r2SCAN+U+rVV10 gives the samarium manganese titanium oxide Sm2MnTiO6 (space group #14) a ρ_calc of 6.88 g/cm³ and an energy above the lowest-energy combination of other phases of -27 meV/atom.
r2SCAN gives the Li-Ca-Pt compound Li2CaPt3 (space group #191) a ρ_calc of 10.66 g/cm³, an energy above the lowest-energy combination of other phases of 30 meV/atom, a cohesive energy of 4.48 eV/atom and an electronic density of states at the Fermi level N(E_F) of 0.33 per eV per atom.
r2SCAN gives the Ti-Rh compound Ti5Rh (space group #123) a ρ_calc of 5.77 g/cm³, an energy above the lowest-energy combination of other phases of 50 meV/atom, a cohesive energy of 5.09 eV/atom and an electronic density of states at the Fermi level N(E_F) of 0.78 per eV per atom.
r2SCAN+U+rVV10 gives the chromium titanium oxide CrTi2O6 (space group #162) a ρ_calc of 4.54 g/cm³, an energy above the lowest-energy combination of other phases of 138 meV/atom and an electronic density of states at the Fermi level N(E_F) of 0.19 per eV per atom.
In experiments on Sb2Te3 (R-3m), the density is 6.57 g/cm³ and the cohesive energy is 2.53 eV per atom (heats of formation). r2SCAN+rVV10 predicts that rhombohedral Sb2Te3 (space group R-3m) has a ρ_calc of 6.33 g/cm³, an energy above the lowest-energy combination of other phases of -36 meV/atom and a cohesive energy of 2.75 eV/atom.
r2SCAN predicts that Ag2MgGeTe4 (space group I-42m) has a ρ_calc of 5.35 g/cm³, an energy above the lowest-energy combination of other phases of 14 meV/atom and a cohesive energy of 2.87 eV/atom.
HSEsol predicts that Cs16Ag7Nd8NiBr48 (space group I4/mmm) has a ρ_calc of 4.60 g/cm³ and an energy above the lowest-energy combination of other phases of 34 meV/atom.
r2SCAN+rVV10 gives the strontium bismuth sulfide Sr2Bi2S5 (space group #164) a ρ_calc of 5.22 g/cm³, an energy above the lowest-energy combination of other phases of 57 meV/atom and a cohesive energy of 4.02 eV/atom.
r2SCAN gives the Nb-Al compound Nb11Al4 (space group #10) a ρ_calc of 7.19 g/cm³, an energy above the lowest-energy combination of other phases of 30 meV/atom, a cohesive energy of 5.92 eV/atom and an electronic density of states at the Fermi level N(E_F) of 0.78 per eV per atom.
r2SCAN predicts that the terbium nickel germanide TbNiGe2 (space group #71) has a ρ_calc of 8.60 g/cm³, an energy above the lowest-energy combination of other phases of 19 meV/atom and an electronic density of states at the Fermi level N(E_F) of 0.37 per eV per atom.
r2SCAN+rVV10 gives the hafnium iron phosphide HfFeP (space group #62) (spin polarisation off) a ρ_calc of 11.03 g/cm³, a cohesive energy of 6.01 eV/atom and an electronic density of states at the Fermi level N(E_F) of 0.718 per eV per atom.
PBEsol predicts that the lanthanum aluminum molybdenum oxide La24Al7MoO48 (space group #8) has a ρ_calc of 5.95 g/cm³ and an energy above the lowest-energy combination of other phases of 63 meV/atom.
r2SCAN+rVV10 predicts that Ag16Sn7TcTe8S16 (space group #42) has a ρ_calc of 5.49 g/cm³, an energy above the lowest-energy combination of other phases of 97 meV/atom and a cohesive energy of 3.36 eV/atom.
r2SCAN gives Ga4GeSb2Te (space group #82) a ρ_calc of 5.42 g/cm³, an energy above the lowest-energy combination of other phases of 5 meV/atom and a cohesive energy of 3.06 eV/atom.
r2SCAN predicts that the strontium palladium arsenide Sr2Pd6As (space group #12) has a ρ_calc of 8.58 g/cm³, an energy above the lowest-energy combination of other phases of 58 meV/atom, a cohesive energy of 4.06 eV/atom and an electronic density of states at the Fermi level N(E_F) of 0.51 per eV per atom.
r2SCAN predicts that Fe31RhPd32 (space group I4/mmm) has a ρ_calc of 9.89 g/cm³, an energy above the lowest-energy combination of other phases of 18 meV/atom, a cohesive energy of 4.51 eV/atom and an electronic density of states at the Fermi level N(E_F) of 0.63 per eV per atom.